Calculated properties

PBEsol predicts that a (100) slab of strontium palladium gold silicide SrPdAuSi$_2$ (space group I$\bar{4}$m2, #119) (4.3 Å thick film) (remark: doubtful) has a density of states within about 0.2 eV of the Fermi energy of 0.523 states/eV per atom. r²SCAN predicts that ordered Sr$_{0.5}$Ca$_{0.5}$PbTe$_2$ (space group P2/m, #10) has a calculated band gap of 1.9 eV. PET-OMat-S (machine-learned potential) predicts that the Ni-In-Al compound Ni$_3$InAl$_2$ (space group P4/mmm, #123) has a formation energy from the elements of -0.5 eV per atom. r²SCAN predicts that SrSeV2O8 (space group C2/m) has a calculated band gap of 1.9 eV.